First-principles data

* tetragonal Sc4VRu5 in P4/mmm, neutral Sc antisite on the Ru site (Sc_Ru) (site 2 of 3), 40-atom simulation cell, with respect to the elemental phases: PET-OMat-S (machine-learned potential) formation energy 1.23 eV
* Ga4Te2SeS, two-dimensional structure: DFT-r2SCAN ionisation energy 5.73 eV
* monoclinic Mg4In3Ga2 in C2/m, neutral vacant In site (Va_In) (next to 3 Ga, 2 In and 7 Mg), 36 atoms per supercell: DFT-r2SCAN DOS near EF (about ±0.4 eV) 0.369 states/eV per atom
* orthorhombic tantalum pentoxide in Pmmn, In atom occupying a Ta lattice site (In_Ta), 25% In-doped: WC (remark: doubtful: the moment doesn't fit the electron count, so bands are partly filled on this k-mesh) net spin magnetic moment per cell 1.437 μ_B, largest atomic spin magnetic moment 0.461 μ_B
* ThFe2Si2 in I4/mmm: MACE-MPA-0 (machine-learned potential) atomic volume 15.6 Å³ per atom
* triclinic HgAl2Te2Se2 in P1: DFT-r2SCAN mass per unit volume 5.349 g/cm^3, avg. NN distance rNN 2.517 Å, a 5.993 Å, length of lattice vector b 6.075 Å, unit cell dimension c 7.015 Å, mean interatomic distance between aluminum and its 4 nearest neighbouring atoms 2.520 Å
* CaLaAuSn in F-43m, neutral Au-on-La antisite, 32-atom cell, from the pure elements: optB86b-vdW (remark: doubtful: it includes the strain energy of another functional's geometry) formation energy 2.07 eV
* orthorhombic SrCaAuN(110) slab in Cmcm, 10.8 Å thick: DFT-r2SCAN ionisation energy 2.51 eV